Simulation summary

| crystal | case | theory | remark | result |
|---|---|---|---|---|
| amorphous InGaZnO₄ with a surface OH density of 6.9 nm⁻² | reaction O-ZnMe* + H2O → O-Zn(OH)* + CH4 (co-reactant's ligand exchange; following O-H* + ZnMe2 → O-ZnMe* + CH4; the grafted Zn is bonded to two O of the surface), 1.16 nm² surface cell | r2SCAN+rVV10 | one patch of a glass that a learned potential made | saddle-point distance R(H···C) of the bond formed in the reaction 1.34 Å; saddle-point distance R(Zn···O) of the bond formed in the reaction 2.57 Å; TS bond length of the scissile O-H bond 1.34 Å; TS bond length of the scissile Zn-C bond 2.08 Å; TS imaginary frequency (lower bound) 1095 cm^-1 |
| (101) face of α-cristobalite (SiO₂) bearing 4.9 single silanols (≡Si–OH) per square nanometre | reaction O-H* + Ti(C5Me5)(OMe)3 → O-Ti(OMe)3* + C5Me5H (first ligand exchange), 1.63 nm² surface cell | r2SCAN+rVV10 | - | saddle-point distance R(H···C) of the bond formed in the reaction 1.28 Å; saddle-point distance R(Ti···O) of the bond formed in the reaction 2.12 Å; TS bond length of the scissile O-H bond 1.37 Å; Ti-C distance at the transition state (a bond that the reaction breaks, shortest of 5) 2.52 Å; Ti-C distance at the transition state (a bond that the reaction breaks, longest of 5) 2.56 Å; TS imaginary frequency (lower bound) 577 cm^-1 |